First-principles data

According to SOGGA11-X, ScBiS$_3$ [P$\bar{1}$, triclinic] (P$\bar{1}$-type order, 58% pairs of dissimilar atoms) (remark: doubtful: it includes the strain energy of another functional's geometry) has an energy relative to the P21/m order of 38.43 meV/atom.